Computed values

[r2SCAN] InCd₆Sr₂ (P3̄m1): net magnetic moment = 0.0 μB/atom
[time-dependent LDA] Si₂BAs (I4̄2d): main peak of electron energy loss by TDDFT = 18.7 eV
[r2SCAN] Cd₄Au₃K (P4/mmm): bulk modulus = 56 GPa
[HSE06] barium holmium tantalate (Ba₂HoTaO₆) (I4/m) (remark: without spin-orbit coupling): density-of-states mass of the electrons in HSE06 = 1.83 mₑ, complexity factor of the electrons in HSE06 = 4.9, electron mass in HSE06, in the lightest direction = 0.47 mₑ, electron mass in HSE06, in the heaviest direction = 0.77 mₑ, least vertical distance from the electrons' band to the next, near its edge, in HSE06 = 0.00 eV, assured complexity factor of the electrons in HSE06 = 4.9
[r2SCAN] Mg₂CaSb₂ (P3̄m1): shear modulus = 30 GPa, Young's modulus = 72 GPa
[HSE06] RaGeO₃ (R3̄m): calculated least direct gap = 3.37 eV
[strained cells' levels (r2SCAN, without spin-orbit coupling)] BeGeAs2 (I-42d): electrons' deformation potential = 1.3 eV
[r2SCAN+rVV10] Ni₄La₃ (Cmcm): width of the hyperbolic range of photon energy = 0.00 eV, chroma C* = 2, lightness L* = 80, redness a* = 0.00, yellowness b* = 2, least plasma energy over polarisations = 2.15 eV
[HSE06] SnAu₂BaS₄ (I222): calculated band gap = 1.5 eV
[r2SCAN+U] Co₃La₄O₉ (Pnma): volume = 14 Å³/atom
[Meep, on r2SCAN] Zn₇Ag₂ (Cmcm): wire-grid extinction ratio at 193 nm = 2.0 dB, wire-grid transmittance at 193 nm = 21 %
[HSE06] ordered Mg₀.₅Zn₀.₅O (Pna2₁): calculated band gap = 3.9 eV; vs observed: Mg0.5Zn0.5O (alloy): band gap = 4.5 eV (film, metastable solid solution)